Simulation summary

| formula | system | method | remark | highest optical phonon frequency at Γ [cm^-1] |
|---|---|---|---|---|
| quaternary Heusler CoMnNiSn | biaxially strained by +1% in the (001) plane | GGA-PBEsol | without LO-TO splitting | 236 |